Computed values

Q: What does r2SCAN meta-GGA give for an O atom (bonded to 1 In, 1 Ga and 2 Zn at 1.85 to 2.14 Å) in a-InGaZnO₄ (low density, 5.53 g/cc) (quenched sample no. 3, free of defects) (remark: such values missed their lab check; a learned potential made the glass)?
A: The ¹⁷O C_Q is -2.04 MHz and the ηQ is 0.76.

Q: What does r2SCAN meta-GGA give for an O atom (neighbours In at 2.05 Å (which has 5 O), In at 2.17 Å (5 O), In at 2.18 Å (6 O), In at 2.26 Å (6 O); 3.9 Å from the defect) at interstitial H (charge -1; as H on metal; nearest metals In at 1.8 Å, In at 1.9 Å, Ga at 3.1 Å, Ga at 3.3 Å and In at 3.3 Å) in a-InGaZnO (In:Ga:Zn = 10:1:1) (remark: such values missed their lab check; a learned potential made the glass; usually not the lowest form at this charge; includes a lasting rearrangement of the glass; the sign means little, as η is near 1)?
A: The ¹⁷O C_Q is -1.90 MHz and the ηQ is 0.76.

Q: What does HSE06 on r2SCAN geometries give for an O atom (bonded to 1 Ga and 3 Zn; 3.59 Å from the defect) at interstitial H (charge -1; as H on metal; nearest metals Ga at 1.6 Å, In at 2.2 Å, Zn at 2.5 Å, In at 3.4 Å and Ga at 3.5 Å) in amorphous In-Ga-Zn oxide (In:Ga:Zn = 1:1:4) (remark: such values missed their lab check; a learned potential made the glass; usually not the lowest form at this charge; includes a lasting rearrangement of the glass; the sign means little, as η is near 1)?
A: The ¹⁷O C_Q is -1.48 MHz.

Task: estimate the HSE06 on r2SCAN geometries result for an O atom (bonded to 1 In and 2 Zn; to 1 In and 3 Zn without the defect; 2.95 Å from the defect) at an O vacancy holding one H (charge -1; as H on metal; the missing O was bonded to 1 In and 3 Zn; nearest metals Zn at 1.5 Å, Zn at 2.0 Å, Zn at 2.1 Å, In at 2.1 Å and In at 3.5 Å) in amorphous ternary oxide containing indium and zinc in a mole ratio of 1 to 3 (remark: such values missed their lab check; a learned potential made the glass; it may ionize in a larger cell; metals trap two of the electrons, and in HSE06 such forms are almost never as stable as charge +1).
Answer: ¹⁷O C_Q -3.14 MHz

Task: estimate the HSE06 on r2SCAN geometries result for an O atom (bonded to 3 In and 1 Ga at 1.95 to 2.18 Å) in amorphous ternary oxide containing indium and gallium in a mole ratio of 2 to 1 (quenched sample no. 2, free of defects) (remark: such values missed their lab check; a learned potential made the glass).
Answer: ¹⁷O C_Q -1.73 MHz

Task: estimate the r2SCAN meta-GGA result for an O atom (bonded to 2 In and 2 Zn; 2.76 Å from the defect) at an O vacancy holding one H (charge -1; as H on metal; the missing O was bonded to 2 In and 2 Zn; nearest metals Zn at 1.5 Å, In at 2.1 Å, In at 2.2 Å, Zn at 2.4 Å and In at 3.4 Å) in a-InGaZnO (In:Ga:Zn = 2:1:1) (remark: such values missed their lab check; a learned potential made the glass; it may ionize in a larger cell; metals trap two of the electrons, and in HSE06 such forms are almost never as stable as charge +1).
Answer: ¹⁷O C_Q -2.00 MHz and ηQ 0.80

Q: What does LAK on r2SCAN geometries give for an O atom (bonded to 3 Ga; 3.05 Å from the defect) at an O vacancy (charge 0; the missing O was bonded to 2 Ga and 1 Zn; nearest metals Ga at 1.5 Å, Ga at 1.7 Å, Zn at 2.2 Å, Ga at 3.2 Å and Ga at 3.3 Å) in amorphous ternary oxide containing gallium and zinc in a mole ratio of 2 to 1 (remark: such values missed their lab check; a learned potential made the glass)?
A: The ¹⁷O C_Q is 4.92 MHz.

Task: estimate the LAK on r2SCAN geometries result for an O atom (bonded to 3 Ga; 3.11 Å from the defect) at an O vacancy holding two H (charge +2; as one H on metal and a hydroxyl; the missing O was bonded to 1 In and 2 Ga; nearest metals In at 2.0 Å, Ga at 2.2 Å, Ga at 2.2 Å, Ga at 3.2 Å and In at 3.3 Å) in amorphous ternary oxide containing indium and gallium in a mole ratio of 1 to 1 (remark: such values missed their lab check; a learned potential made the glass; the structure isn't a minimum in HSE06).
Answer: ¹⁷O C_Q 3.80 MHz

Q: What does LAK on r2SCAN geometries give for an O atom (bonded to 1 In and 2 Ga at 1.82 to 2.25 Å) in a-InGaZnO (In:Ga:Zn = 2:2:1) (quenched sample no. 4, free of defects) (remark: such values missed their lab check; a learned potential made the glass)?
A: The ¹⁷O C_Q is 5.57 MHz.

Q: What does r2SCAN meta-GGA give for an O atom (of a hydroxyl; neighbours Ga at 2.00 Å (which has 4 O), In at 2.05 Å (6 O); H at 0.979 Å; 0.98 Å from the defect) at interstitial H (charge -1; as a hydroxyl; nearest metals Ga at 2.5 Å, In at 2.6 Å, Ga at 2.7 Å, Ga at 3.0 Å and Ga at 3.1 Å) in amorphous ternary oxide containing indium and gallium in a mole ratio of 1 to 5 (remark: such values missed their lab check; a learned potential made the glass; metals trap two of the electrons, and in HSE06 such forms are almost never as stable as charge +1; the sign means little, as η is near 1)?
A: The ¹⁷O C_Q is -6.09 MHz and the ηQ is 0.99.

Task: estimate the r2SCAN meta-GGA result for an O atom (bonded to 3 Ga at 1.84 to 1.88 Å) in a-InGaZnO (In:Ga:Zn = 1:2:1) (quenched sample no. 4, free of defects) (remark: such values missed their lab check; a learned potential made the glass).
Answer: ¹⁷O C_Q 5.76 MHz and ηQ 0.37

Q: What does HSE06 on r2SCAN geometries give for an O atom (bonded to 1 In and 3 Zn; 3.25 Å from the defect) at interstitial H (charge -1; as a hydroxyl; nearest metals Ga at 2.4 Å, Zn at 2.4 Å, Zn at 2.6 Å, Zn at 2.7 Å and Zn at 2.9 Å) in a-InGaZnO (In:Ga:Zn = 2:1:2) (remark: such values missed their lab check; a learned potential made the glass; metals trap two of the electrons, and in HSE06 such forms are almost never as stable as charge +1; includes a lasting rearrangement of the glass)?
A: The ¹⁷O C_Q is 4.23 MHz.

Task: estimate the r2SCAN meta-GGA result for an O atom (bonded to 3 In and 1 Ga at 1.97 to 2.35 Å) in a-InGaZnO (In:Ga:Zn = 4:1:1) (quenched sample no. 4, free of defects) (remark: such values missed their lab check; a learned potential made the glass).
Answer: ¹⁷O C_Q 2.30 MHz and ηQ 0.40

Q: What does r2SCAN meta-GGA give for an O atom (bonded to 1 In, 1 Ga and 1 Zn; 3.13 Å from the defect) at an O vacancy holding one H (charge +1; as H on metal; the missing O was bonded to 2 In and 1 Zn; nearest metals In at 1.9 Å, Zn at 2.3 Å, In at 2.6 Å, Ga at 2.9 Å and Ga at 3.3 Å) in a-InGaZnO (In:Ga:Zn = 3:2:1) (remark: such values missed their lab check; a learned potential made the glass; includes a lasting rearrangement of the glass)?
A: The ¹⁷O C_Q is -5.58 MHz and the ηQ is 0.74.

Q: What does r2SCAN meta-GGA give for an O atom (bonded to 1 In, 1 Ga and 1 Zn; 3.39 Å from the defect) at interstitial H (charge +1; as a hydroxyl; nearest metals In at 2.5 Å, In at 2.6 Å, Zn at 2.7 Å, In at 2.8 Å and Zn at 2.8 Å) in a-InGaZnO (In:Ga:Zn = 1:1:2) (remark: such values missed their lab check; a learned potential made the glass)?
A: The ¹⁷O C_Q is 4.07 MHz and the ηQ is 0.63.

Q: What does LAK on r2SCAN geometries give for an O atom (bonded to 1 In and 3 Zn; 2.64 Å from the defect) (the higher in coupling of 2 such) at an O vacancy holding one H (charge -1; as H on metal; the missing O was bonded to 2 In and 2 Zn; nearest metals Zn at 1.9 Å, Zn at 2.0 Å, In at 2.2 Å, In at 2.4 Å and Zn at 3.3 Å) in amorphous ternary oxide containing indium and zinc in a mole ratio of 1 to 2 (remark: such values missed their lab check; a learned potential made the glass; it may ionize in a larger cell; metals trap two of the electrons, and in HSE06 such forms are almost never as stable as charge +1)?
A: The ¹⁷O C_Q is 2.52 MHz.

Q: What does r2SCAN meta-GGA give for an O atom (bonded to 4 Zn; 2.60 Å from the defect) at interstitial H (charge -1; as a hydroxyl; nearest metals Ga at 2.3 Å, Zn at 2.4 Å, Ga at 2.7 Å, Ga at 2.8 Å and Zn at 2.9 Å) in amorphous ternary oxide containing gallium and zinc in a mole ratio of 1 to 2 (remark: such values missed their lab check; a learned potential made the glass; metals trap two of the electrons, and in HSE06 such forms are almost never as stable as charge +1)?
A: The ¹⁷O C_Q is 5.25 MHz and the ηQ is 0.06.

Task: estimate the LAK on r2SCAN geometries result for an O atom (bonded to 2 Ga; to 1 In and 2 Ga without the defect; 2.39 Å from the defect) at an O vacancy holding one H (charge +1; as H on metal; the missing O was bonded to 1 In and 2 Ga; nearest metals Ga at 2.1 Å, In at 2.3 Å, Ga at 2.7 Å, Ga at 3.3 Å and In at 3.5 Å) in amorphous In-Ga oxide (In:Ga = 3:1) (remark: such values missed their lab check; a learned potential made the glass).
Answer: ¹⁷O C_Q -4.25 MHz

Task: estimate the LAK on r2SCAN geometries result for an O atom (bonded to 3 Ga; 3.81 Å from the defect) at an O vacancy holding one H (charge -1; as H on metal; the missing O was bonded to 2 In, 1 Ga and 1 Zn; nearest metals In at 2.0 Å, In at 2.2 Å, Ga at 2.2 Å, Zn at 2.3 Å and Ga at 3.5 Å) in a-InGaZnO (In:Ga:Zn = 1:3:2) (remark: such values missed their lab check; a learned potential made the glass; metals trap two of the electrons, and in HSE06 such forms are almost never as stable as charge +1).
Answer: ¹⁷O C_Q 5.12 MHz

Q: What does LAK on r2SCAN geometries give for an O atom (bonded to 1 In and 3 Zn; 2.47 Å from the defect) at interstitial H (charge +1; as a hydroxyl; nearest metals Zn at 2.4 Å, Zn at 2.4 Å, Zn at 2.6 Å, Zn at 2.7 Å and Zn at 2.7 Å) in amorphous In-Zn oxide (In:Zn = 1:5) (remark: such values missed their lab check; a learned potential made the glass)?
A: The ¹⁷O C_Q is 2.89 MHz.

Task: estimate the r2SCAN meta-GGA result for an O atom (bonded to 2 Ga and 1 Zn; 3.68 Å from the defect) at an O vacancy holding two H (charge 0; as two H on metals; the missing O was bonded to 4 In; nearest metals In at 2.1 Å, In at 2.2 Å, In at 2.6 Å, In at 2.6 Å and In at 3.3 Å) in a-InGaZnO (In:Ga:Zn = 4:2:3) (remark: such values missed their lab check; a learned potential made the glass).
Answer: ¹⁷O C_Q 5.83 MHz and ηQ 0.10

Task: estimate the LAK on r2SCAN geometries result for an O atom (bonded to 2 In and 2 Zn; 3.40 Å from the defect) at interstitial H (charge -1; as a hydroxyl; nearest metals In at 2.7 Å, In at 2.7 Å, In at 2.9 Å, In at 3.1 Å and Zn at 3.1 Å) in amorphous ternary oxide containing indium and zinc in a mole ratio of 1 to 1 (remark: such values missed their lab check; a learned potential made the glass; it may ionize in a larger cell; metals trap two of the electrons, and in HSE06 such forms are almost never as stable as charge +1; includes a lasting rearrangement of the glass).
Answer: ¹⁷O C_Q -2.16 MHz

Q: What does HSE06 on r2SCAN geometries give for an O atom (bonded to 3 Ga; 3.10 Å from the defect) at interstitial H (charge +1; as a hydroxyl; nearest metals Ga at 2.3 Å, Ga at 2.4 Å, Zn at 2.4 Å, Ga at 2.7 Å and Ga at 2.8 Å) in amorphous Ga-Zn oxide (Ga:Zn = 5:1) (remark: such values missed their lab check; a learned potential made the glass)?
A: The ¹⁷O C_Q is 5.18 MHz.

Q: What does HSE06 on r2SCAN geometries give for an O atom (bonded to 2 In and 1 Zn; 2.99 Å from the defect) at an O vacancy holding one H (charge -1; as H on metal; the missing O was bonded to 2 In and 2 Zn; nearest metals Ga at 1.6 Å, In at 1.6 Å, Zn at 2.1 Å, Ga at 3.2 Å and Zn at 3.4 Å) in a-InGaZnO (In:Ga:Zn = 3:1:1) (remark: such values missed their lab check; a learned potential made the glass; it may ionize in a larger cell; metals trap two of the electrons, and in HSE06 such forms are almost never as stable as charge +1; the sign means little, as η is near 1)?
A: The ¹⁷O C_Q is 3.40 MHz.